DFT results

Ti<sub>5</sub>Si<sub>3</sub> (P6<sub>3</sub>/mcm, #193), one excess W atom, occupying a Si site after displacing its Si atom by r²SCAN → atomic magnetic moment of tungsten 0 Bohr magnetons, relaxation volume ΔV<sub>rel</sub> 17.8 Å3, closest W-Ti contact 2.64 angstrom, closest W-Si contact 2.83 angstrom